DFT results

| compound | symmetry | system | method | result |
|---|---|---|---|---|
| (010)-oriented BaAg₂AlSe₄ surface | I222 | 10.7 Å thick film | GGA-PBEsol | density of states within about 0.2 eV of the Fermi level 0.416 states/eV per atom |
| (110)-oriented Mg₂RhAu surface | P4/mmm | 9.1 Å thick film | HISS+SOC | work function 4.4 eV |
| Co3Ga2Al | P4/mmm | - | SCAN+rVV10 | density of states within about 0.4 eV of the Fermi level 0.543 states/eV per atom |
| Ir₂Ni₄GaSi | P-4m2 | Sn_Si, 1/4 substitution | DFT-LDA | density of states within about 0.4 eV of the Fermi level 1.159 states/eV per atom; spin polarisation near the Fermi level -10.03 %; net spin moment of the cell 3.358 μB; largest spin moment on one atom 0.284 μB |